formula & symmetry & functional & remark & highest-frequency Γ mode without LO–TO splitting [cm^-1] \\
\hline
Co$_3$Ni intermetallic & I4/mmm, No. 139 & PBEsol & without LO-TO splitting & 265 \\
VRb$_2$F$_2$Br$_4$ & I4/mmm, No. 139 & MACE-MPA-0 (machine-learned potential) & without LO-TO splitting & 653 \\
CaCoSb$_2$ (calcium cobalt antimonide) & P4/nmm, No. 129 & PET-OMat-S (machine-learned potential) & without LO-TO splitting & 226 \\
Zn$_2$Cd$_3$S$_2$Se$_3$ & R3m, No. 160 & PBEsol & without LO-TO splitting & 317 \\
Sc$_3$Pd$_2$Zn intermetallic & P4/mmm, No. 123 & PBEsol & without LO-TO splitting & 246 \\
CsCuSe (cesium copper selenide) & Cmcm, No. 63 & PET-MAD-S 1.6 (machine-learned potential) & without LO-TO splitting & 327 \\
Hf2Ni3Cu4 & C2/m & SevenNet-l3i5 (machine-learned potential) & without LO-TO splitting & 355 \\
IrGe$_4$ (iridium germanide) & Ccce, No. 68 & PBEsol & without LO-TO splitting & 226 \\
CoPt$_8$ intermetallic & I4/mmm, No. 139 & EAM (force field) & without LO-TO splitting & 194 \\
Sc$_3$Se$_2$S & Immm, No. 71 & MACE-MPA-0 (machine-learned potential) & without LO-TO splitting & 353 \\
GeSeTe & C2/m & rVV10 & without LO-TO splitting & 266 \\
BaBePH & P3m1 & PBEsol & without LO-TO splitting & 1471 \\
Sr2In2Al & C2/m & PBEsol & without LO-TO splitting & 245 \\
Hf$_3$Se (hafnium selenide) & Cmcm, No. 63 & PBEsol & without LO-TO splitting & 214 \\
VFr$_2$OF$_5$ & I4mm, No. 107 & PET-MAD-S 1.6 (machine-learned potential) & without LO-TO splitting & 961 \\
RhZn$_2$Al$_6$ intermetallic & P-62m, No. 189 & PBEsol & without LO-TO splitting & 319 \\